Computed values

compound, symmetry, system, functional, remark, result, observed
Cd5I8Br2, I-4, -, DFT-PBE, -, atomic volume 65.8 Å^3/atom, -
BrF2Fe, #20, -, r²SCAN+U, -, max. AM spin splitting 0.22 eV; average AM spin splitting 0.051 eV; altermagnetic (AM) stabilisation energy ΔE = min(E_non-AM) − min(EAM) 26.4 meV per magnetic atom, -
RbHSO4 (rubidium bisulfate), #1, -, DFT-HSE06, -, calculated energy band gap 7.33 eV, -
α-niobium subcarbide, #62, -, DFT-r2SCAN, -, ρ_calc 7.78 g/cm³; decomposition energy (negative if stable) -78 meV/atom; atomisation energy per atom 7.42 eV/atom; N(EF) 0.20 per eV per atom, "Nb2C (hexagonal): density 7.8 g/cm³ (298 K); Nb2C (hexagonal, P63/mmc): cohesive energy 8.1 eV per atom (atomization energy from thermochemical data at 298 K)"
KNbO6Te, #62, -, r²SCANh, -, atomic volume 15.0 Å^3/atom, -
CuSn3Zr5, #193, -, DFT-r2SCAN, -, enthalpy of formation -0.59 eV/atom, -
La2Ni2O5, #44, -, r²SCAN+U, -, atomic volume 13.5 Å^3/atom, -
TbB2H2, P-3m1, -, DFT-PBE, -, compression modulus 147 GPa, -
Li2MnCl4, Fd-3m, -, r²SCAN+U+rVV10, -, atomic volume 20.3 Å^3/atom, -
orthorhombic SrSnO3, Pnma, "gap: G0W0, wavelength: 589, thickness: 500", "r²SCAN+rVV10 with independent particles and G0W0's gap, where absorption reaches 1 per μm", "by direct transitions alone, 0.52 eV above the indirect gap", photon energy at α = 1 × 10⁴ cm⁻¹ 4.72 eV, -
Mn7CoGa2, Pmn21, -, DFT-r2SCAN, -, magnetic moment 0.00 μB per atom, -
C3Y4, #220, -, r²SCAN+rVV10, -, enthalpy of formation -0.42 eV/atom, -